First-principles data

Formula  Space group  Case  Method  Remark  Result
Ba$_4$Ru$_3$O$_{10}$  #64  N atom occupying an O lattice site (NO) (site 1 of 4), substitution level 1/20  PBEsol  -  DOS within ~0.4 eV of E$_F$ 0.491 states/eV per atom; spin polarisation of the electronic states near the Fermi level -4.52 %; M$_{tot}$ per cell 0.435 μ_B; maximum atom-resolved spin moment 0.173 μ_B
FeIr$_2$Rh  #25  -  BEEF-vdW  not the ground state  DOS within ~0.4 eV of E$_F$ 1.130 states/eV per atom; spin polarisation of the electronic states near the Fermi level -5.81 %; maximum atom-resolved spin moment 2.544 μ_B
Rh$_3$Ga$_5$  #2  -  HSE06  -  DOS within ~0.4 eV of E$_F$ 0.201 states/eV per atom
Sc4PAsSb2  P2/m  -  LDA  -  DOS within ~0.4 eV of E$_F$ 0.247 states/eV per atom